First-principles data

According to LDA, a 5-layer stack of WSe2 in AbA BcB CbC AcA CbC stacking (stacking listed bottom to top, anions in uppercase) (remark: not checked against measurements; the LDA lacks long-range dispersion) has an interlayer binding energy (per interface) of 12.69 meV/Å².
According to HISS, a vacant O site with 2 N occupying 2 adjacent O sites, near the amorphous Al$_2$O$_3$/amorphous InGaZnO$_4$ interface (0.2 Å deep in a-InGaZnO$_4$, measured from interface 1) (remark: one site in one model; one charge is only metastable; the defect moves or rebonds away from this site; includes a wider rearrangement of the stack; an unsure charge correction; the same calculation in HSE06 missed its lab check) has a transition level above valence band of amorphous InGaZnO4 (+4/+3) of 3.71 eV.
At the DLPNO-CCSD(T)/CBS//B3LYP-D4 plus ωB97M-V/SMD solvation with no outer waters level, the aqueous equilibrium [Pb(NH3)2(H2O)2]²⁺ + NH3 ⇌ [Pb(NH3)3(H2O)2]²⁺ (remark: the same calculation in ωB97M-V/SMD missed its lab check; the method's mean absolute error on like measurements is 9.5 log units) shows a log10 of the binding constant at 25 °C of 1.5.
At the HSE06 + transition-state theory with a kT/h prefactor level, a N3≡Ga• dangling bond near the Si$_3$N$_4$/Al$_{0.25}$Ga$_{0.75}$N polar-face interfaces (0.6 Å into the Al0.25Ga0.75N from interface 1, the metal face, (0001), of Al0.25Ga0.75N against Si3N4, total charge 0, reaction: among the atoms of Ga• + HF, a step that breaks Al-H and N-H and forms H-H) (remark: one path at one site in one model; a more direct path may be much lower; a carrier stays in the bands, so the reacting atoms have another charge; not checked against measurements) shows a log10 of the zero-point-corrected forward rate per second (at 125 °C) of 1.9 and a log10 of the zero-point-corrected forward rate per second (at 400 °C) of 6.6.